- gas-phase dissociative ionization e⁻ + SbH2Et → SbHEt⁺ + H + 2 e⁻: CCSD(T)//ωB97X-D3(BJ) (remark: not checked against measurements) thermochemical threshold Eth(0 K) 10.54 eV